Simulation summary

Q: What does GW (G₀W₀@HSE06) give for C8H6F3NO (P-1, no. 2) (at 4.5 GPa)?
A: The computed smallest direct gap is 5.685 eV.

Q: What does BEEF-vdW give for Ti4ZrSiN2 (P-6m2, no. 187)?
A: The density of states within about 0.2 eV of the Fermi level is 0.715 states/eV per atom.

Task: estimate the optPBE-vdW result for Nb2SSeTe2 (P3m1, no. 156) (P3m1 order with 0% unlike pairs).
Answer: density of states within about 0.4 eV of the Fermi level 0.770 states/eV per atom

Task: estimate the DFT (PBEsol) result for InSbF6 (C2/m, no. 12) (+1.5% uniaxial strain along [100]) (remark: doubtful).
Answer: mean electron effective mass 0.52 m_e

Q: What does MS1 give for LaHfSbO6 (P312, no. 149) (+1% biaxial strain in the (11-20) plane)?
A: The volume is 15 Å³/atom.

Q: What does MACE-MPA-0 (machine-learned potential) give for Fe4Pt3Pd (Pmmm) (remark: without LO-TO splitting)?
A: The highest zone-center phonon frequency is 201 cm-1.

Q: What does v2-sregTM give for wurtzite GaAs (P63mc) (+1.8% shear strain between [0001] and [1-100])?
A: The onset of strong absorption (10 per μm) is 2.252 eV, the reflectance at 589 nm is 37.30 %, the refractive index at 589 nm is 4.114, the extinction coefficient at 589 nm is 0.306, the refractive index at 193 nm is 1.073 and the extinction coefficient at 193 nm is 2.645.
As measured, unstrained GaAs (F-43m) has a refractive index of 3.37 (near infrared).

Task: estimate the N12 result for Sc3GeN (Pm-3m, no. 221) (at 3 GPa).
Answer: volume 15 Å³/atom

Q: What does r2SCAN meta-GGA give for HfSi4C4Sn (Cm, no. 8) (-3% biaxial strain in the (001) plane)?
A: The longest distance from Si to its first shell of neighbours is 1.927 Å and the strain normal to the (001) plane is 1.741 %.

Q: What does PET-OMat-S+D3(BJ) (machine-learned potential) give for Al4C2SSe (I-4)?
A: The shear modulus (Hill average) is 66.55 GPa, the Young's modulus (Hill average) is 166.7 GPa, the elastic constant C11 is 174.2 GPa, the elastic constant C12 is 76.10 GPa, the elastic constant C13 is 86.95 GPa and the elastic constant C33 is 161.3 GPa.

Task: estimate the r2SCAN meta-GGA result for KScTe2 (R-3m, no. 166) (remark: without LO-TO splitting).
Answer: highest zone-center phonon frequency 240 cm-1

Q: What does GAM give for BaMnSb2O8 (C2/m, no. 12) (spins up-up-down)?
A: The largest spin moment on one atom is 2.972 μB and the energy relative to the parallel start is -4.933 meV per Mn atom.